DFT results

Compound & Symmetry & Case & Method & Result \\
\hline
LuAgSn & P31m & bismuth substitutional on tin (Bi$_{\mathrm{Sn}}$) (next to 3 Ag and 6 Lu), 1/9 substitution & r2SCAN+SOC & mean density of states in a window of roughly ±0.4 eV centred on E$_F$ 0.230 states/eV per atom \\
Zr2PdNi3Al2 & P3m1 & - & LDA & mean density of states in a window of roughly ±0.4 eV centred on E$_F$ 0.629 states/eV per atom \\
ScZrP$_2$ & R$\bar{3}$m & tantalum substitutional on zirconium (Ta$_{\mathrm{Zr}}$), 1/7 substitution & HSE06 & mean density of states in a window of roughly ±0.4 eV centred on E$_F$ 0.310 states/eV per atom \\
Sn$_2$S$_3$Te & P3m1 & - & rVV10 & mean density of states in a window of roughly ±0.4 eV centred on E$_F$ 0.319 states/eV per atom \\
Ni$_5$Si$_3$ & P6$_3$/mcm & vanadium substitutional on nickel (8-fold site), 1/20 substitution & HSE06 & mean density of states in a window of roughly ±0.4 eV centred on E$_F$ 0.226 states/eV per atom \\
Mg3AuZn8 & R3m & - & WC & mean density of states in a window of roughly ±0.4 eV centred on E$_F$ 0.255 states/eV per atom \\
Sc$_8$C$_3$O & R$\bar{3}$m & zirconium substitutional on scandium (Zr$_{\mathrm{Sc}}$) (next to 3 C), 1/16 substitution & r2SCAN+SOC & mean density of states in a window of roughly ±0.4 eV centred on E$_F$ 0.603 states/eV per atom \\
Zr5Ga2C3 & C2/m & Hf substituting for Zr (site 1 of 3), 1 in 15 & SG4 & mean density of states in a window of roughly ±0.4 eV centred on E$_F$ 0.335 states/eV per atom \\
V$_2$TaMoS$_8$ & P$\bar{6}$m2 & antimony substitutional on sulfur (Sb$_{\mathrm{S}}$) (site 4 of 4), 1/24 substitution & LDA & mean density of states in a window of roughly ±0.4 eV centred on E$_F$ 0.511 states/eV per atom; DOS spin polarization near E$_F$ -6.66 %; net spin magnetisation per cell 2.722 μB; maximum spin magnetic moment on a single atom 0.721 μB \\
NbNi2Si2 & I4/mmm & - & r2SCAN & mean density of states in a window of roughly ±0.4 eV centred on E$_F$ 0.549 states/eV per atom \\
Ag$_4$Cu$_3$ & I4mm & - & HSE03 & mean density of states in a window of roughly ±0.4 eV centred on E$_F$ 0.241 states/eV per atom \\
MgLa$_2$Pd$_2$ & P4/mbm & - & r2SCAN+D3(BJ)-ATM & mean density of states in a window of roughly ±0.4 eV centred on E$_F$ 0.657 states/eV per atom \\